DFT results

DFT (r2SCAN) gives the In4CuY5(1 1 0) surface [No. 123] (film thickness 4.9 Å) a nearest-neighbor distance averaged over all atoms of 3.070 Å, a distance between the top and bottom atomic planes of the slab of 3.051 Å and a minimum atomic pair distance r_min of 2.723 Å.
hybrid DFT (HSE06) predicts that the AlIn2As2Sb(0 1 0) surface [No. 8] (film thickness 4.3 Å) has a nearest-neighbor distance averaged over all atoms of 2.518 Å, a distance between the top and bottom atomic planes of the slab of 3.084 Å and a minimum atomic pair distance r_min of 2.398 Å.